Computed values

| formula | symmetry | case | theory | remark | result |
|---|---|---|---|---|---|
| zincblende BN | - | $\mathrm{Va_{B}}$–$\mathrm{Mg_{B}}$ complex, charge -1, spin 1/2, about C1 symmetry, nucleus: Mg with 4 N at 1.86 to 1.97 Å, part of the defect, 2.81 Å from the atom with the most spin | HSE06 | the ground state is unsure | C$_Q$(²⁵Mg) 11.4 MHz; asymmetry parameter η 0.52; net unpaired spin inside the atomic Voronoi polyhedron -0.001 electrons |
| MgO | Fm-3m | Ga on Mg's site next to Na on Mg's site, charge -1, spin 1/2, about C2v symmetry, nucleus: Mg with 6 O at 2.05 to 2.11 Å, 4.24 Å from the atom with the most spin, mean of 2 alike | DD-PBE0 on HSE06 geometries | this charge is never the stable one | C$_Q$(²⁵Mg) -2.36 MHz; net unpaired spin inside the atomic Voronoi polyhedron 0.009 electrons |
| wurtzite GaN | - | $\mathrm{Mg_{Ga}}$–$\mathrm{B_{Ga}}$ complex, charge 0, spin 1/2, about C1 symmetry, nucleus: Mg with 4 N at 2.03 to 2.13 Å, part of the defect, 3.81 Å from the atom with the most spin | DD-PBE0 on HSE06 geometries | - | C$_Q$(²⁵Mg) 4.72 MHz; net unpaired spin inside the atomic Voronoi polyhedron 0.000 electrons |
| alpha-Al2O3 | R-3c | Mg on Al's site next to Si on Al's site, charge +1, spin 1/2, about C1 symmetry, nucleus: Mg with 6 O at 1.93 to 2.33 Å, part of the defect, 2.33 Å from the atom with the most spin | HSE06 | - | C$_Q$(²⁵Mg) 9.86 MHz; asymmetry parameter η 0.28; net unpaired spin inside the atomic Voronoi polyhedron 0.004 electrons; atomic s spin population ρ$_s$ (PAW sphere) -0.001 electrons; integrated d spin density inside the atomic PAW sphere 0.001 electrons |
| monoclinic HfO$_2$ | - | $\mathrm{Ta_{Hf}}$–$\mathrm{Mg_{Hf}}$ complex, charge -2, spin 1/2, about C1 symmetry, nucleus: Mg with 6 O at 2.04 to 2.26 Å, part of the defect, 3.15 Å from the atom with the most spin | DD-PBE0 on HSE06 geometries | - | C$_Q$(²⁵Mg) 3.13 MHz; net unpaired spin inside the atomic Voronoi polyhedron 0.001 electrons |